First-principles data

1. LiFeAs (P4/nmm): DFT (LDA) (remark: doubtful) density of states within about 0.4 eV of the Fermi level 0.588 states/eV per atom
2. CsCl-type MgSc, neutral Sc on the Mg site (Sc_{Mg}), periodic cell with 32 atoms: r2SCAN+D3(BJ)-ATM density of states within about 0.4 eV of the Fermi level 1.097 states/eV per atom
3. N3TiZr2 (#164), Hf dopant on a Zr site (Hf_{Zr}), 12.5% Hf doping: WC density of states within about 0.4 eV of the Fermi level 0.343 states/eV per atom
4. hafnium mononitride (#194), F dopant on a N site (F_{N}), -3% (0001) epitaxial strain, dopant fraction 1/18: DFT-PBE density of states within about 0.4 eV of the Fermi level 0.312 states/eV per atom
5. Ag4Sb2Sr (#166), Se dopant on a Sb site (Se_{Sb}), substituted fraction x = 1/8: DFT-r2SCAN density of states within about 0.4 eV of the Fermi level 0.185 states/eV per atom
6. rock-salt YAs (Fm-3m), neutral Y interstitial, 32-atom cell: DFT-PBE density of states within about 0.4 eV of the Fermi level 0.213 states/eV per atom
7. TiRu2Al (P4/mmm), neutral Ru vacancy, 32-atom cell: DFT (LDA) (remark: doubtful) density of states within about 0.4 eV of the Fermi level 0.535 states/eV per atom
8. HfN3Ti2 (#139): DFT-r2SCAN density of states within about 0.4 eV of the Fermi level 0.371 states/eV per atom
9. As3B2Ga (#156): DFT-r2SCAN density of states within about 0.4 eV of the Fermi level 0.064 states/eV per atom
10. PtNiCuAl3 (P4mm): DFT (LDA) density of states within about 0.4 eV of the Fermi level 0.303 states/eV per atom
11. rutile VO2 (P42/mnm): DFT-PBEsol density of states within about 0.4 eV of the Fermi level 0.536 states/eV per atom, spin polarisation near the Fermi level 70.94 %, largest spin moment on one atom 0.796 μB
12. C3Ta2Zr (#164), Sc dopant on a Zr site (Sc_{Zr}), substituted fraction x = 1/4: DFT-PBEsol density of states within about 0.4 eV of the Fermi level 0.273 states/eV per atom
13. ordered Ta0.25Nb0.75C (#25), vanadium dopant on a Ta site, substituted fraction x = 1/4: DFT-r2SCAN density of states within about 0.4 eV of the Fermi level 0.237 states/eV per atom
14. N3NbTi2 (#47): DFT-PBEsol density of states within about 0.4 eV of the Fermi level 0.426 states/eV per atom
15. GeSi4C (P3m1), neutral Si vacancy (site 4 of 4), 24-atom cell: DFT-PBE (remark: doubtful) density of states within about 0.4 eV of the Fermi level 0.216 states/eV per atom
16. bct tin (#139), substitutional As (As_{Sn}), substituted fraction x = 1/32: DFT-PBE density of states within about 0.4 eV of the Fermi level 0.485 states/eV per atom